DFT results

La3Ni3Sn (P6_3/m) by DFT (r2SCAN) → quadrupole coupling size (Ni) 11.3 MHz, highest NQR line (Ni) 6.08 MHz, field gradient Vzz (Sn) 16.7 ×10²¹ V/m², field gradient's asymmetry (Sn) 0.00
Cu2ZnIrO6 (R3) by hybrid DFT (HSE06) → sizes of the largest moments within atomic spheres (Cu) 1.01 μB, sizes of the largest moments within atomic spheres (Ir) 0.64 μB
Y2NiGe6 (Amm2) by DFT (r2SCAN) → colour CIELAB (L*) 81, colour CIELAB (a*) 0.00, colour CIELAB (b*) 2, colour CIELAB (C*) 2
EuPt2H6 (P4/mmm) by DFT (r2SCAN) → permittivity at 633 nm (ε1) -14, permittivity at 633 nm (ε2) 4.7
LiPtF6 (R-3) by DFT (r2SCAN) → unscreened plasma energy of free electrons 0.78 eV, lowest plasmon 0.84 eV, width of clear window above plasmon 1.23 eV, sunlight absorbed by an opaque piece 86 %, daylight through a 10 nm film 78 %, width of hyperbolic range 0.08 eV
MgPdAu4 (C2/m) by DFT (r2SCAN) → elastic constant (C44) 37.0 GPa, elastic constant (C55) 29.1 GPa, elastic constant (C66) 36.3 GPa, elastic constant (C15) 13.2 GPa, elastic constant (C25) -13.4 GPa, elastic constant (C35) 1.0 GPa
BaAuGa3 (I4mm) by DFT (r2SCAN) → bulk modulus 62 GPa
MgVNi6 (P4/mmm) by DFT (r2SCAN) → volume 11 Å³ per atom
AuZn3 (P6_3/mmc) by DFT (r2SCAN) → permittivity at 633 nm (ε1) 14, permittivity at 633 nm (ε2) 22
C5H7N3O2S (P2_1/c) by r2SCAN+rVV10 → electron mass (at 2° from a) 4.9 m_e, electron mass (at 2° from the normal to the ab plane) 9.5 m_e, electron mass (along b) 11 m_e
HgSc2S4 (Fd-3m) by r2SCAN+SOC → valence split off energy 0.060 eV, valence spin splitting 0.00 meV, valence spin splitting coefficient α 0.00 eV Å, conduction spin splitting 0.00 meV, conduction spin splitting coefficient α 0.00 eV Å
La2Pd3Au (Fmmm) by DFT (r2SCAN) → mean Bader basin volume (La) 21.6 Å³, mean Bader basin volume (Pd) 23.2 Å³, mean Bader basin volume (Au) 25.7 Å³